| Formula | Symmetry | Case | Functional | Remark | Result |
|---|---|---|---|---|---|
| monoclinic HfO₂ | - | Cu–Sn complex (Cuᵢ–Sn_Hf), charge 0, spin 1/2, about C1 symmetry, nucleus: Sn with 5 O at 2.03 to 2.21 Å and 1 Cu at 2.45 Å, part of the defect and with the most spin | hybrid DFT (HSE06) | this charge is never the stable one | net spin on the atom (in its Voronoi cell) 0.354 electrons; net s spin on the atom (in its PAW sphere) 0.416 electrons; net p spin on the atom (in its PAW sphere) 0.065 electrons; net d spin on the atom (in its PAW sphere) -0.001 electrons; net f spin on the atom (in its PAW sphere) 0.001 electrons |
| rock salt MgO | - | Tc-on-Mg substitution (Tc_Mg), charge +3, spin 1, about D4h symmetry, nucleus: O with 1 Tc at 2.01 Å and 5 Mg at 2.16 to 2.28 Å, 2.01 Å from the atom with the most spin, mean of 2 alike | r2SCAN on HSE06 geometries | in a test radical the isotropic part was over 25% off the all-electron value | isotropic ¹⁷O hyperfine coupling a -7.25 MHz; axial ¹⁷O hyperfine coupling b (A∥ = a + 2b) 4.45 MHz |
| α-cristobalite SiO2(101) with 4.9 single silanols per nm² | - | reaction O-V(NEtMe)3* → O-V(NEtMe)(NMeCHMe)* + HNEtMe (hydrogen transfer between ligands; following O-H* + V(NEtMe)4 → O-V(NEtMe)3* + HNEtMe; the grafted V is bonded to one O of the surface), 1.63 nm² cell | HSE06-D3(BJ)//r2SCAN+rVV10 | not checked against measurements | activation barrier 1.73 eV; reverse barrier (from the adsorbed products) 0.97 eV; overall barrier (largest rise from any state to a later one, desorption included) 1.73 eV |
| substitutional Nb at the W site 5.1 Å below the Si-terminated (112) surface of tetragonal WSi₂ | - | - | BEEF-vdW on rescaled rev-vdW-DF2 geometries | the same calculation in rev-vdW-DF2 missed its lab check on pure metals | substitution energy (Nb taken from solid Nb, W returned to solid W) -0.30 eV |
| amorphous In-Ga oxide (In:Ga = 1:5) | - | O vacancy (charge +1; the missing O was bonded to 3 Ga; nearest metals Ga at 1.9 Å, Ga at 2.0 Å, Ga at 2.4 Å, Ga at 2.9 Å and In at 3.7 Å) | LAK on r2SCAN geometries | not checked against measurements; a learned potential made the glass; this form is never the stable one in HSE06 | standard deviation of the whole ESR pattern from In, Ga and H hyperfine splittings 58.0 mT; standard deviation of the whole ESR pattern from In, Ga and H hyperfine splittings (without the nucleus that adds most) 25.7 mT; participation ratio of the spin (as a share of a cell of about 180 atoms) 0.047 |
| interstitial H near the interface of h-BN on monolayer WSe2 | - | 3.3 Å into the h-BN from interface 2, bonded to 1 N at charge +1, bonded to 2 B at charge -1 | TASK | one site in one model; one charge is only metastable; includes a wider rearrangement of the stack; not converged with the cell's size; the same calculation in HSE06 missed its lab check | transition level above valence band of monolayer WSe2 (+1/0) 2.19 eV |
| GaAs | F-43m, no. 216 | interstitial Ni at the core of the pure-edge Lomer dislocation with Ga core atoms, Burgers vector 1/2⟨110⟩, line along ⟨110⟩, glide plane (001), core structure: 5/7 ring, one defect per 16.0 Å of line | DFT (r2SCAN) | this method missed its lab check in Si; may be much too strong, as the cell's other dislocations add to the shear; the crystal between the cell's cores is strongly sheared | binding energy to the dislocation (positive if they attract, charge 0) 0.63 eV |
| gaseous CoCp(CO)(SMe2) | - | name: carbonyl(cyclopentadienyl)(dimethyl sulfide)cobalt | r2SCAN-D4//ωB97X-D3(BJ) | a ground state's spin is unsure | electronic energy of the triplet relative to the singlet 0.58 eV |
| bare θ-TaN(0001), ending in Ta | - | C atom (in CH2O; bonded to H and O, and to 3 Ta of the surface) of reacted HCOOH (split into CH2O (on Ta) and O (on Ta)), coverage 1.12 per nm² | r2SCAN+rVV10 | the surface is metastable, as it has a lower form; other products may be lower | bond length C-H 1.15 Å; bond length C-O 1.45 Å; shortest bond length C-Ta (to the surface) 2.18 Å; longest bond length C-Ta (to the surface) 2.28 Å; height above the adsorbate-free surface's top heavy atom 1.4 Å |
| fluorinated (-111) surface of monoclinic ZrO₂ with 18.0 F atoms per nm² | - | ligand transfer F* + BCl3 → Cl* + BFCl2, which hands Cl to a top Zr atom (originally bonded to 5 F and 3 O; already with 1 Cl in place of as many F), 1.33 nm^2 surface supercell | r2SCAN+rVV10 | not checked against measurements; a surface atom is also pulled from its site; the starting surface has a lower form; the surface is metastable, as it has a lower form | reaction energy (from the separated reactants to the adsorbed products, before desorption) -0.09 eV |
| the reaction MoF6* → MoF5* + F* on Mo(321) precovered with 5.4 Al per nm² | - | 1.11 nm² cell | harmonic transition-state theory on RPBE//rev-vdW-DF2 | may be too fast, as any rise to the separated fragments isn't counted | log10 of the forward rate constant in s⁻¹ (200 °C) 13.0; log10 of the forward rate constant in s⁻¹ (300 °C) 13.0; log10 of the forward rate constant in s⁻¹ (400 °C) 13.0; log10 of the reaction probability per collision from the gas (300 °C) 0.0 |
| monoclinic (P21/c) ZrO2 with Sc on 6.25% of the cation sites and Cl on 3.12% of the anion sites | - | stress-free, one quasi-random Zr30Sc2O62Cl2 cell | DFT (r2SCAN) | - | mean static permittivity (at fixed strain) 20.8; lowest principal static permittivity (at fixed strain) 17.3; middle principal static permittivity (at fixed strain) 22.0; highest principal static permittivity (at fixed strain) 23.1 |
| zinc-blende GaP | F-43m | In on Ga's site, charge 0, atom: P with 3 Ga at 2.35 Å and 1 In at 2.50 Å, 2.5 Å from the defect | r2SCAN ΔSCF | such values missed their lab check, which had only other elements; one k-point can split like atoms by about 0.3 eV | core-level P 2p binding-energy shift (relative to the perfect crystal) -0.11 eV; initial-state part of the P 2p shift (relative to the perfect crystal) -0.10 eV; final-state (screening) part of the P 2p shift (relative to the perfect crystal) -0.01 eV |
| BN | F-43m, no. 216 | Pb-on-B substitution (Pb_B), using elemental reference phases for the atomic chemical potentials | hybrid DFT (HSE06) | not checked against measurements | formation energy with Fermi level in mid gap 14.53 eV; most stable charge with Fermi level in mid gap 1 e; formation energy with Fermi level at valence band top (charge +1) 11.63 eV |
| an antiparallel bilayer of CdI2-type ZnBr2 sliding from AbC AcB to AbC BaC stacking | - | sites lettered from the bottom, anions in capitals | rev-vdW-DF2 | not checked against measurements; sensitive to the choice of valence shells | interlayer binding energy 13.47 meV/Å²; sliding barrier 11.23 meV per unit cell; sliding barrier per area 0.925 meV/Å²; peak interlayer shear stress 214 MPa |
| Zn4SeS3 | P-43m | Fe on Zn's site, an ordered alloy, with the pure elements as reservoirs | rev-vdW-DF2 with HSE06 band edges | not checked against measurements | formation energy with Fermi level in mid gap 1.51 eV; most stable charge with Fermi level in mid gap 0.00 e |